compound; space group; case; theory; remark; result
CCCC* → CCC* + C* reaction on aluminum-terminated θ-CuAl2(001); -; -; harmonic transition-state theory on r²SCAN+rVV10//rev-vdW-DF2; "the same calculation in rev-vdW-DF2 missed its lab check on barriers; the surface itself rearranges; a much lower path may exist"; log10 of the backward rate constant in s⁻¹ (300 °C, per site at unit coverages) 3.2
bare, unpassivated (10-10) GaN; -; "C atom (in CH3; bonded to 3 H, and to Ga of the surface) of reacted SiMe3(NMe2) (split into C4H12NSi (on Ga and N) and CH3 (on Ga)), at a coverage of 1.01/nm²"; PBEsol ΔSCF on r²SCAN+rVV10 geometries; "its lab check passed, but had no case like this; other products may be lower"; core-level C 1s binding energy (from the vacuum level of the adsorbate-free surface, calibrated to one measured line) 288.70 eV
Al-terminated L12 Al3Li(100) with a flat, clean surface; -; 1×1 surface unit cell; r²SCAN + Boltzmann transport; this method missed its lab check on pure metals; "diffuseness 1 - p of electron scattering (share of drift momentum lost, 0 if specular) 0.069; added resistivity times thickness per surface of a thick film 1.06 μΩ cm nm; diffuseness 1 - p of electron scattering (share of drift momentum lost, 0 if specular) (before relaxation) 0.069; added resistivity times thickness per surface of a thick film (if it were fully diffuse) 15.39 μΩ cm nm"
amorphous Ga-Zn oxide (Ga:Zn = 2:1); -; "O atom (neighbours Ga at 1.85 Å (which has 4 O), Ga at 1.90 Å (3 O), Ga at 1.90 Å (4 O); 2.47 Å from the defect) at an O vacancy holding one H (charge +1; as H on metal; the missing O was bonded to 3 Ga; nearest metals Ga at 1.8 Å, Ga at 2.0 Å, Ga at 2.3 Å, Ga at 3.3 Å and Zn at 3.4 Å)"; r²SCAN; "not checked against measurements; a learned potential made the glass; without the cell's charged background, about 0.2 eV higher per unit of positive charge; with the core hole its sign may differ"; "initial-state O 1s binding-energy shift (relative to its element's mean in the defect-free film) 1.12 eV; initial-state O 1s binding-energy shift (relative to the same atom without the defect) 0.48 eV"
zinc-blende InP; F-43m; Y on In's site, neutral; PBEsol (partly with r²SCAN force constants) + T-matrix and Boltzmann transport; the same calculation in r2SCAN missed its lab check; "lattice thermal conductivity at 300 K (1e17 defects/cm³) 50.9 W/(m K); lattice thermal conductivity at 300 K (1e18 defects/cm³) 48.9 W/(m K); lattice thermal conductivity at 300 K (1e19 defects/cm³) 38.3 W/(m K); lattice thermal conductivity at 300 K (1e20 defects/cm³) 21.4 W/(m K); lattice thermal conductivity at 300 K (1e21 defects/cm³) 9.89 W/(m K)"
amorphous Al2O3 with 7.2×10¹⁴ OH/cm²; -; "reaction [C6H5N]H* + Mo(NMe2)4 → [C6H5N]Mo(NMe2)3* + HNMe2 (Mo(NMe2)4 = tetrakis(dimethylamido)molybdenum) at a full inhibitor layer of aniline (bound by aniline + OH* → C6H6N* + H2O; 4.5 per nm²), A = 1.11 nm², P = 10 Pa"; transition-state theory on rev-vdW-DF2//r²SCAN+rVV10; "not checked against measurements; from a constrained structure, not a true saddle; one patch of a glass that a learned potential made; the final products' energy is unknown; the slab has a lower form; with estimated vibrations"; "log10 of the net rate per site in s⁻¹, ignoring competing reactions (150 °C) -71.0; log10 of the net rate per site in s⁻¹, ignoring competing reactions (250 °C) -58.4; log10 of the net rate per site in s⁻¹, ignoring competing reactions (350 °C) -49.9"
gaseous CCl; -; name: chloromethylidyne radical; PBE0-D3(BJ)//ωB97X-D3(BJ); -; adiabatic ionization energy 9.07 eV
cubic diamond (carbon); -; oxygen at a substitutional site (O_C), charge state -2, free-carrier scattering neglected, defect concentration 1 × 10²⁰ cm⁻³; r²SCAN + T-matrix and Boltzmann transport; this method missed its lab check on dopants that give free carriers; "lattice thermal conductivity at 300 K (with only the defect's mass change) 1990 W/(m K); lattice thermal conductivity at 300 K (with only the defect's force-constant change) 696 W/(m K)"
a Si dangling bond (backed by three Si) with added F near the interface of HfO2 on Si(001); -; 0.6 Å into the Si from interface 1, the upper (001) face of Si against HfO2; HSE; "one site in one model; the site was built around H, so may be tight; a lower structure may be missing; not checked against measurements"; "passivation reaction energy (negative if exothermic) exchanging atoms with F2 molecules (Fermi level at mid-gap of Si) -4.55 eV; passivation reaction energy (negative if exothermic) from HF, releasing 1/2 H2 (Fermi level at mid-gap of Si) -1.64 eV"
Na + Cs system (two neutral atoms in free space); -; CM-frame energies, classical scattering off the repulsive wall of the lowest electronic state found; scalar-relativistic r²SCAN; not checked against measurements; "momentum-transfer cross section (at 100 eV) 3.97 Å²; momentum-transfer cross section (at 300 eV) 2.27 Å²; momentum-transfer cross section (at 1000 eV) 1.13 Å²"
an adlayer of NH on Si-terminated C49-TiSi2(021) (axes a < c < b); -; 1.36 nm² cell; rev-vdW-DF2; "the surface itself rearranges; a forced packing, past saturation"; "work function (16.2 per nm²) 4.39 eV; mean Bader charge per adsorbate (16.2 per nm²) -1.40 e"
Hf0.5Zr0.5O2, antipolar o-phase (Pbca), Ge on 3.12% of cation sites, 3.12% of O sites vacant and uncompensated; -; zero external stress, random alloy modelled by one Zr16Hf15GeO62 SQS; r²SCAN+rVV10; not checked against measurements; "shortest edge of the pseudocubic cell 5.001 Å; middle edge of the pseudocubic cell 5.076 Å; longest edge of the pseudocubic cell 5.244 Å"